Computed values

According to PBEsol on HSE06 geometries, the Cl-Nb pair (ClO–NbZr) in baddeleyite (zirconium dioxide) (charge 0, spin 1, on the O site with 3 Zr at a mean 2.09 Å, about C1 symmetry, nucleus: Nb with 6 O at 2.11 to 2.24 Å and 1 Cl at 2.36 Å, part of the defect and with the most spin) (remark: transition-metal guests' couplings missed their lab check; much of the isotropic part may be the PAW potential's error; the PAW potential put a test molecule's isotropic part far off; the orbital term is left out, and may be large) has an isotropic ⁹³Nb hyperfine coupling a of -123 MHz.